DFT results

## GeSnTe2 in No. 160, sheet, 1-layer slab
HSE06 hybrid DFT results
calculated lowest direct bandgap: 1.480 eV

## CuErPb(10-10) surface in No. 186, slab thickness = 3.9 Å
GGA-PBEsol results
mean nearest-neighbor separation: 2.718 Å
geometric slab thickness excluding atomic radii: 3.197 Å
minimum interatomic distance: 2.610 Å

## TaRu2In in Fm-3m, (110) surface, 4.5 Å film
GGA-PBEsol results
surface energy per unit area: 2.14 J/m^2

## As2CoLa in No. 139, V_Co[0], supercell of 32 atoms
GGA-PBEsol results
remark: doubtful: it relaxed to a cell whose proportions differ from the given one's by over 8%
DOS near EF (about ±0.4 eV): 0.682 states/eV per atom
electron spin polarization in an energy window around EF: 6.02 %
net spin magnetisation per cell: 3.423 Bohr magnetons
maximum atom-resolved spin moment: 0.733 Bohr magnetons

## thoreaulite (O6SnTa2), Sc_Ta, site fraction 1/8
RS-DDH results
calculated largest gap near EF: 2.101 eV
calculated energy gap between occupied and unoccupied states: 2.101 eV

## CV2 in No. 164, O_C, site fraction 1/9
GGA-PBEsol results
substitution energy: -2.67 eV

## La2FeCoO6 in R-3, (11-20) surface, 8.2 Å film
HSE06 hybrid DFT results
mean nearest-neighbor separation: 1.987 Å
geometric slab thickness excluding atomic radii: 7.464 Å
minimum interatomic distance: 1.815 Å

## Na2NiO4Sn in No. 10
HSE06 hybrid DFT results
calculated largest gap near EF: 3.228 eV
calculated energy gap between occupied and unoccupied states: 3.228 eV
maximum atom-resolved spin moment: 1.708 Bohr magnetons

## Ga3N2P in No. 8, Si_N (site 3 of 4), site fraction 1/12
r2SCAN+D3(BJ)-ATM results
calculated energy gap between occupied and unoccupied states: 0.000 eV

## ZnO in R3m, (11-20) surface, 4.8 Å film
GGA-PBEsol results
surface energy per unit area: 1.08 J/m^2

## Nb2Si2Ta in No. 127
HSE06 hybrid DFT results
DOS near EF (about ±0.2 eV): 0.469 states/eV per atom

## V2W5, (001) film, ~14 Å thick ({310} of the parent cubic lattice), outermost W replaced by Ta
HSE06 hybrid DFT results
DOS near EF (about ±0.2 eV): 0.544 states/eV per atom

## Ba2O6PdZr in No. 225, V_O[0], supercell of 40 atoms
HSE06 hybrid DFT results
calculated largest gap near EF: 1.833 eV
calculated energy gap between occupied and unoccupied states: 1.833 eV

## AsC2Hf4Sb in No. 187
r2SCAN+SOC results
DOS near EF (about ±0.4 eV): 0.417 states/eV per atom

## CaCu4P2(001) surface in No. 136, slab thickness = 5.6 Å
r2SCAN meta-GGA results
DOS near EF (about ±0.2 eV): 0.269 states/eV per atom

## Hf4NbZn5 in No. 123
BEEF-vdW results
remark: doubtful
DOS near EF (about ±0.2 eV): 0.522 states/eV per atom

## F4NiSr(010) surface in No. 36, slab thickness = 7.2 Å
HSE06 hybrid DFT results
remark: not the ground state
maximum atom-resolved spin moment: 1.793 Bohr magnetons

## Au5Cu(010) surface in No. 65, slab thickness = 12.2 Å
GGA-PBEsol results
calculated electronic band gap: 0.00 eV

## Ag2Ga2SeTe3 in No. 5, Sb_Te (site 2 of 2), site fraction 1/12
optB86b-vdW results
remark: doubtful
net spin magnetisation per cell: 0.354 Bohr magnetons
maximum atom-resolved spin moment: 0.064 Bohr magnetons

## Cu5In(100) surface in No. 65, slab thickness = 5.7 Å
PET-OMAD-S (machine-learned potential) results
surface energy per unit area: 1.45 J/m^2

## fluorite CeO2, C_O, 6.25% C doping
r2SCAN meta-GGA results
net spin magnetisation per cell: 2 Bohr magnetons
maximum atom-resolved spin moment: 1.259 Bohr magnetons

## Mo6TaTi2(100) surface in No. 12, slab thickness = 7.7 Å
HISS results
DOS near EF (about ±0.2 eV): 0.699 states/eV per atom

## NbRu6Ta5 in No. 12, V_Ta[0] (site 1 of 3), 24-site supercell, all Δμ = 0 relative to the elemental phases
r2SCAN meta-GGA results
defect formation enthalpy ΔHf: 3.34 eV

## RuPSe in P21/c, (010) surface, 5.9 Å film
r2SCAN+D3(BJ)-ATM results
VBM depth below vacuum: 5.07 eV